{"compound": "ordered ScIn0.2Ga0.8", "space_group": "P4/mmm, #123", "method": "r2SCAN", "real part of the dielectric function at 633 nm": -1.2, "imaginary part of the dielectric constant at a wavelength of 633 nm": 25}